{"compound": "Rb2MgSiTe4", "space_group": "I-42m", "method": "BLYP", "lowest optical phonon at the zone centre (negative if imaginary) [cm⁻¹]": 30.37}
{"compound": "Na3ReO4", "space_group": "I-42m", "method": "r²SCAN", "static dielectric constant": 8.0}
{"compound": "Sc₂AsTe", "space_group": "R3̄m", "method": "LAK", "formation energy [eV per atom]": -1.31}
{"compound": "intermetallic V₃Cr", "space_group": "P4/mmm", "method": "optPBE-vdW", "remark": "without LO-TO splitting", "highest zone-center phonon frequency [cm⁻¹]": 289}
{"compound": "Zn₇S₂Se₂Te₃", "space_group": "R3m", "method": "PET-OMat-S+D3(BJ) (machine-learned potential)", "lowest optical phonon at the zone centre (negative if imaginary) [cm⁻¹]": 24.28}
{"compound": "TaNb₂Te₆H₃", "space_group": "Cm", "method": "DFT-LDA", "formation energy [eV per atom]": -0.56}
{"compound": "CaZnP", "space_group": "C2/m", "system": "+2% uniaxial strain along [010]", "method": "GGA-PBEsol", "volume [Å³ per atom]": 20.6}
{"compound": "Fr₃Cs₃H₂F₄", "space_group": "C2/m", "method": "r²SCAN", "remark": "without LO-TO splitting", "highest zone-center phonon frequency [cm⁻¹]": 678}
{"compound": "Sn2SeS", "space_group": "I41/amd", "method": "GGA-PBEsol", "lowest optical phonon at the zone centre (negative if imaginary) [cm⁻¹]": -38.73}
{"compound": "Si₃C", "space_group": "Pmn2₁", "system": "(100)-plane biaxial strain: -0.5%", "method": "GGA-PBEsol", "lattice constant a [Å]": 3.368, "lattice constant b [Å]": 5.740, "lattice constant c [Å]": 6.014, "density [g/cm³]": 2.750, "mean distance to the nearest neighbour [Å]": 1.917, "shortest distance from Si to its first shell of neighbours [Å]": 1.896}
{"compound": "silver bismuth tungstate", "space_group": "I4̄", "method": "GGA-PBEsol", "lowest optical phonon at the zone centre (negative if imaginary) [cm⁻¹]": 55.36, "mean electronic relative permittivity": 5.668, "long-wavelength refractive index (mean over directions)": 2.381, "birefringence (extraordinary less ordinary index)": -0.088}
{"compound": "ScPb2TaO6", "space_group": "Amm2", "method": "PET-OMAD-S (machine-learned potential)", "volume [Å³ per atom]": 13.6}